{"formula": "Zr2N", "sg": "I4_1/amd", "case": "(001) surface plane, 9.5 Å thick film", "xc": "HSE", "calculated electronic band gap [eV]": 0.00}
{"formula": "PdTa4", "sg": "Fmmm", "case": "(010) surface plane, 6.7 Å thick film", "xc": "HSE", "calculated electronic band gap [eV]": 0.00}
{"formula": "NiPt4", "sg": "I4/m", "case": "(110) surface plane, 12.9 Å thick film", "xc": "LDA", "calculated electronic band gap [eV]": 0.00}
{"formula": "Al4Sb3P", "sg": "P-43m", "xc": "evGW0@r2SCAN", "calculated electronic band gap [eV]": 1.68}
{"formula": "calcium peroxide", "sg": "Pna2_1", "case": "(010) surface plane, 7.2 Å thick film", "xc": "HSE", "calculated electronic band gap [eV]": 3.96}
{"formula": "PdNbSi", "sg": "Pnma", "case": "(010) surface plane, 5.6 Å thick film", "xc": "rMS-RPBEl", "calculated electronic band gap [eV]": 0.00}
{"formula": "FrAuSe", "sg": "Cmcm", "case": "(100) surface, 7.3 Å film", "xc": "r2SCAN+D4", "calculated electronic band gap [eV]": 2.14}
{"formula": "W3CrV8", "sg": "C2/m", "xc": "HSE", "calculated electronic band gap [eV]": 0.00}
{"formula": "ZrIn2F6", "sg": "C2/m", "case": "(010) surface plane, 7.7 Å thick film", "xc": "GGA-PBEsol", "calculated electronic band gap [eV]": 3.00}
{"formula": "NiPt2Co", "sg": "I4/mmm", "xc": "HSE", "calculated electronic band gap [eV]": 0.00}
{"formula": "ErRbO2", "sg": "R-3m", "case": "(11-20) surface plane, 3.4 Å thick film", "xc": "HSE", "calculated electronic band gap [eV]": 3.53}
{"formula": "AlZn2NO2", "sg": "Cmc2_1", "case": "(100) surface plane, 4.7 Å thick film", "xc": "GW (G0W0@PBEsol)", "calculated electronic band gap [eV]": 4.51}
{"formula": "L12 Cu3Ag", "sg": "Pm-3m", "case": "(111) surface plane, 8.6 Å thick film", "xc": "LDA", "calculated electronic band gap [eV]": 0.00}
{"formula": "Ga3Al2N3As2", "sg": "C2", "xc": "HSE", "calculated electronic band gap [eV]": 1.91}
{"formula": "Ag3Ga2", "sg": "R-3", "case": "(0001) surface, 10.7 Å film", "xc": "HISS", "calculated electronic band gap [eV]": 0.00}
{"formula": "Ag6Au2Sb", "sg": "Immm", "case": "(010) surface plane, 8.7 Å thick film", "xc": "HSE", "calculated electronic band gap [eV]": 0.00}